Computed values

Within binary-encounter-Bethe (BEB) theory on G0W0 levels//ωB97X-D3(BJ), gaseous TaCl5(PH3) (name: pentachloro(phosphine)tantalum) (remark: not checked against measurements) is found to have a maximum of the total ionization cross section σ$_{ion}$(E) for electron collisions of 26.8 Å² and an electron energy at the ionization cross section maximum of 66 eV.
Within binary-encounter-Bethe (BEB) theory on G0W0 levels//ωB97X-D3(BJ), gaseous ReO(OMe) (name: methoxooxorhenium) (remark: not checked against measurements) is found to have a maximum of the total ionization cross section σ$_{ion}$(E) for electron collisions of 12.0 Å² and an electron energy at the ionization cross section maximum of 78 eV.
Within binary-encounter-Bethe (BEB) theory on G0W0 levels//ωB97X-D3(BJ), gaseous SCl2 (name: sulfur dichloride) (remark: this method missed its lab check) is found to have a maximum of the total ionization cross section σ$_{ion}$(E) for electron collisions of 10.4 Å².
Within binary-encounter-Bethe (BEB) theory on Hartree-Fock orbitals with an ωB97M-V threshold, gaseous SF4Br (name: bromotetrafluorosulfur) (remark: this method missed its lab check; a species has a lower, rearranged form) is found to have a maximum of the total ionization cross section σ$_{ion}$(E) for electron collisions of 9.36 Å².
gaseous InH2(iPr) (name: dihydrido(isopropyl)indium) was studied in binary-encounter-Bethe (BEB) theory on Hartree-Fock orbitals with an ωB97M-V threshold (remark: this method missed its lab check), where its maximum of the total ionization cross section σ$_{ion}$(E) for electron collisions equals 13.2 Å².
Within binary-encounter-Bethe (BEB) theory on G0W0 levels//ωB97X-D3(BJ), gaseous Ru(allyl)Cl(CO)3 (name: (allyl)tricarbonylchlororuthenium) (remark: not checked against measurements) is found to have a maximum of the total ionization cross section σ$_{ion}$(E) for electron collisions of 26.2 Å² and an electron energy at the ionization cross section maximum of 79 eV.
Within binary-encounter-Bethe (BEB) theory on G0W0 levels//ωB97X-D3(BJ), gaseous W(CO)4(PMe3) (name: tetracarbonyl(trimethylphosphine)tungsten) (remark: not checked against measurements) is found to have a maximum of the total ionization cross section σ$_{ion}$(E) for electron collisions of 32.6 Å² and an electron energy at the ionization cross section maximum of 76 eV.
Within binary-encounter-Bethe (BEB) theory on Hartree-Fock orbitals with an ωB97M-V threshold, gaseous Ga(OEt)3 (name: triethoxogallium) (remark: this method missed its lab check) is found to have a maximum of the total ionization cross section σ$_{ion}$(E) for electron collisions of 22.8 Å².